First-principles data

compound & space group & functional & electron effective mass along a direction 7° from [101] [m0] & me* along b [m0] & effective mass of electrons in the [10−1] direction [m0] \\
\hline
Rb3AlSe3 & C2/m & r²SCAN+rVV10 & 0.29 & 0.32 & 0.32 \\